First-principles data

Crystal & Case & Functional & Spin moment per Tm atom [Bohr magnetons] \\
\hline
NaCl-type TmTe & 4f electrons in the valence & LDA+U & 1.01 \\